First-principles data

## the reaction Ru(CO)4* → Ru(CO)3* + CO* on Ru(0001)
rev-vdW-DF2 results
remark: this method puts whole depositions too far uphill
ΔE_rxn (species adsorbed separately): -0.49 eV

## decomposition of surface-bound SiF2CH3 to surface-bound CH3 and SiF2 on silicon-terminated C54-TiSi2(111)
RPBE//rev-vdW-DF2 results
remark: not checked against measurements
ΔE_rxn (species adsorbed separately): 0.39 eV

## reaction Si2* → 2 Si* on Ru/Si-terminated CsCl-type RuSi(110)
optB88-vdW//rev-vdW-DF2 results
remark: not checked against measurements
ΔE_rxn (species adsorbed separately): 0.29 eV

## amorphous Al2O3 with 7.2 OH per nm², reaction OH* + OctPO3H2 → C8H18O3P* + H2O (OctPO3H2 = octylphosphonic acid), 2.22 nm² cell
optB88-vdW//r2SCAN+rVV10 results
remark: not checked against measurements; one patch of a glass that a learned potential made; other bonds change too; the path is probably at a poor site; the slab has a lower form
ΔE_rxn (separated reactants → adsorbed products): -1.73 eV
reaction energy from the separated reactants to the separated products: -1.18 eV
product desorption energy: 0.55 eV

## conversion of the ring species cyclo[CH(SiCl)CHCHCHCH]* to cyclo[CH(Si)CHCHCHCH]* with release of Cl* onto Co/Si-terminated CoSi(100)
rev-vdW-DF2 results
remark: not checked against measurements
ΔE_rxn (species adsorbed separately): 0.24 eV

## H loss from cyclo[CH2CH2CH2CH2CH2CH]* to the surface, giving cyclo[CH2CH2CH2CH2CHCH]* + H*, on Ir(111)
rev-vdW-DF2 results
remark: not checked against measurements
ΔE_rxn (species adsorbed separately): -0.13 eV

## H-transfer step from adsorbed CH3N(C)CH3 to the W(110) surface, CH3N(C)CH3* → CH3N(C)CH2* + H*
RPBE//rev-vdW-DF2 results
remark: not checked against measurements
ΔE_rxn (species adsorbed separately): -0.26 eV

## reaction MoH2Cp2* + H* → MoH2(Cp)* + CpH* on Si-terminated hexagonal MoSi2(10-11)
optB88-vdW//rev-vdW-DF2 results
remark: this method puts whole depositions too far uphill
ΔE_rxn (species adsorbed separately): -1.66 eV